orthorhombic W₄Mn₃Cr₅Ge₂Si₂ (Fmm2) by MACE-MPA-0 (machine-learned potential) -> transverse speed of sound in a polycrystal 2.705 km/s, elastic Debye temperature 382.7 K
monoclinic silver copper oxide AgCu₂O₄ (C2/c) by r2SCAN+SOC -> density of states within about 0.4 eV of the Fermi level 0.371 states/eV per atom
tetragonal tantalum cobalt phosphide Ta₄CoP (P4/mcc), C-for-P substitution, 1 in every 4 substituted by PBEsol -> density of states within about 0.4 eV of the Fermi level 0.768 states/eV per atom
trigonal SrRhO₆I (P312) by MACE-MPA-0 (machine-learned potential) -> volume 14.8 Å³ per atom
NbWMo2Se8 (Imm2), neutral Se vacancy (site 4 of 4), 24-atom cell, from the pure elements by optB88-vdW (remark: doubtful: it includes the strain energy of another functional's geometry) -> formation energy 2.57 eV
Mg2SSe (I-42d), (110) surface, 8.2 Å film by r2SCAN -> electron affinity 2.92 eV
rhombohedral cesium beryllium phosphide Cs₄BeP₂ (R3̄m) by PBE0+SOC -> volume 40.8 Å³ per atom
tetragonal ordered Ga₀.₂Al₀.₈As₀.₄Sb₀.₆ (I4̄m2) by r2SCAN+SOC (remark: doubtful: it includes the strain energy of another functional's geometry) -> formation energy -0.34 eV per atom
Fe13Ge3 (Pm-3m), Au substituting for Fe (site 2 of 4), 1 in 26 by r2SCAN -> density of states within about 0.4 eV of the Fermi level 0.757 states/eV per atom, spin polarisation near the Fermi level -53.28 %, largest spin moment on one atom 2.875 μB
Mg2Rh3In (P4/mmm), (110) surface, 6.6 Å film by r2SCAN+SOC -> density of states within about 0.2 eV of the Fermi level 0.661 states/eV per atom
tetragonal CaFePN (P4/nmm), (100) surface, 3.6 Å thick film by r2SCAN (remark: doubtful) -> surface energy 1.61 J/m²
La3GeS2 (P-3m1), (11-20) surface, 6.4 Å film by r2SCAN+SOC -> work function 2.92 eV
Rb2LaBiS4 (P2/m), Sr substituting for La, 1 in 4 by r2SCAN -> lattice constant a 7.329 Å, lattice constant b 4.245 Å, lattice constant c 8.064 Å, mean distance from the doped site to its 6 nearest neighbours 2.981 Å, change in volume per atom 0.031 %
AgRhGeS4 (Imma), neutral Ge vacancy, 28-atom cell, from the pure elements by AM05 (remark: doubtful: it includes the strain energy of another functional's geometry) -> formation energy 4.21 eV
orthorhombic iron zinc tin oxide FeZnSnO₄ (Imma) by HSE06 -> density of states within about 0.4 eV of the Fermi level 0.027 states/eV per atom, spin polarisation near the Fermi level -97.53 %, largest spin moment on one atom 3.591 μB
trigonal WMo₂S₅Te (P3m1), As-for-Te substitution, 1 in every 7 substituted by r2SCAN+rVV10 -> substitution energy 0.14 eV
cubic Nb₃Zn intermetallic (Pm3̄n), neutral C in an interstitial position, 32-atom host supercell by r2SCAN -> density of states within about 0.4 eV of the Fermi level 0.987 states/eV per atom
half-Heusler YbPtSb, neutral Pt on the Yb site, 24-atom host supercell, chemical potentials taken from the elemental phases by PET-OMat-S (machine-learned potential) -> formation energy 4.27 eV
MgAgBi (P4/nmm), S substituting for Bi, 1 in 8 by HSE06 (remark: doubtful: it includes the strain energy of another functional's geometry) -> substitution energy -0.54 eV
Sc3MnAl3Si2 (P31m), neutral Si-on-Al antisite, 27-atom cell by r2SCAN (remark: not the ground state) -> mean outward shift of the defect site's first shell of neighbours -0.021 Å, largest shift of a host atom 0.108 Å
monoclinic Ba₂CN₂BrI (Cm), neutral C on the Br site, 28-atom host supercell by HSE06 -> calculated widest gap near the Fermi level 3.582 eV, calculated gap between filled and empty levels 3.582 eV, net spin moment of the cell 3 μB, largest spin moment on one atom 2.397 μB
PtTeSe₄, isolated sheet by vdW-DF3-opt2 -> electron affinity 4.73 eV
orthorhombic ordered In₀.₁₂₅Ga₀.₂₅Al₀.₆₂₅N (Pmm2), neutral Al monovacancy (site 3 of 4), 32-atom host supercell by DD-r2SCANH (remark: doubtful: the moment doesn't fit the electron count, so bands are partly filled on this k-mesh) -> calculated widest gap near the Fermi level 2.775 eV, calculated gap between filled and empty levels 0.000 eV, net spin moment of the cell 2.5 μB, largest spin moment on one atom 0.413 μB
orthorhombic Nb₃AsP₂ (Fdd2), (100) surface, 3.6 Å thick film by r2SCAN -> ionization energy 4.50 eV
hexagonal ScAuGa intermetallic (P6₃/mmc) by LDA -> calculated band gap 0.00 eV
tetragonal ordered Mg₀.₅Cd₀.₅S (P4̄m2), (100) surface, 6.1 Å thick film by HSE06 -> electron affinity 3.33 eV
tetragonal hafnium titanium germanide HfTiGe (P4/nmm) by PBEsol -> density of states within about 0.4 eV of the Fermi level 0.762 states/eV per atom
CaTi2O4-type MgAl₂O₄, S-for-O substitution (next to 2 Al and 2 Mg), 1 in every 40 substituted by PBE0 -> calculated widest gap near the Fermi level 6.270 eV, calculated gap between filled and empty levels 6.270 eV
ScCu2Al (Fm-3m) by WC -> density of states within about 0.4 eV of the Fermi level 0.398 states/eV per atom
W2Se3Te (P2/m), I substituting for Te, 1 in 4 by HSE06+D3(BJ) -> calculated widest gap near the Fermi level 0.893 eV, calculated gap between filled and empty levels 0.000 eV
ScMnPt2 (I4/mmm), (100) surface, 4.1 Å film by PBEsol+DMFT -> calculated band gap 0.00 eV
monoclinic Cr₂Ag₂SbS₆ (C2/m), (010) surface, 10.7 Å thick film by HISS -> largest spin moment on one atom 2.952 μB